We ran PBEsol on oxygen at the Σ5 (310)[001] symmetric tilt grain boundary in fcc gold (1 solute atom per 0.54 nm²) (remark: the same calculation in r2SCAN missed its lab check; may depend strongly on the coverage) and found that its lowest segregation energy, referenced to an interstitial site in bulk Au (negative values favour segregation) is -0.85 eV.